Formula, Space group, Case, Method, Remark, Result
SnGeSi14, No. 38, -, DFT (r2SCAN), doubtful: it includes the strain energy of another functional's geometry, ΔH_f 0.0 eV atom⁻¹
KLaSiS4, No. 11, (001)-plane biaxial strain: -1.2%, vdW-DF-C09, -, total energy per atom referenced to zero strain 1.590 meV atom⁻¹; mean biaxial stress (tension positive) -0.894 GPa